rev-vdW-DF2 gives the HfI4 adsorption complex on clean Ru(0001) (molecularly adsorbed at 0.99 per nm²) (remark: partly dissociated, with a bond stretched by over 18%) a d_min(Hf_ads-Ru_surf) of 2.44 angstrom.